DFT results

Q: What does optPBE-vdW give for the (010) face of monoclinic Al<sub>3</sub>AsInSb<sub>3</sub> (Cm) (10.8 Å slab) (remark: doubtful: it includes the strain energy of another functional's geometry)?
A: The specific surface energy is 0.57 J/m2.

Task: estimate the TM result for the (11-20) face of hexagonal B<sub>4</sub>RuW (P-6m2) (8.7 Å slab) (remark: doubtful: it includes the strain energy of another functional's geometry).
Answer: specific surface energy 3.60 J/m2

Task: estimate the WC result for the (010) face of monoclinic AuClCsF<sub>2</sub> (C2/m) (9.8 Å slab) (remark: doubtful: it includes the strain energy of another functional's geometry).
Answer: specific surface energy 0.21 J/m2

Task: estimate the SevenNet-0 (machine-learned potential) result for the (100) face of monoclinic Pt<sub>5</sub>Ta (C2/m) (12.6 Å slab).
Answer: specific surface energy 1.42 J/m2

Task: estimate the PBEsol result for the (0001) surface of NbCo2Ni (R-3m) (6.2 Å film).
Answer: specific surface energy 3.09 J/m2

Task: estimate the HSE12 result for the (001) face of orthorhombic NbNi<sub>4</sub> (Imma) (6.1 Å slab) (remark: doubtful: it includes the strain energy of another functional's geometry).
Answer: specific surface energy 2.35 J/m2

Q: What does HSE06 give for the (010) face of monoclinic F<sub>4</sub>LiMn (P2<sub>1</sub>/c) (11.6 Å slab)?
A: The specific surface energy is 0.34 J/m2.

Q: What does PBEsol give for the (110) face of tetragonal O<sub>4</sub>VW (I4<sub>1</sub>md) (4.7 Å slab)?
A: The specific surface energy is 1.39 J/m2.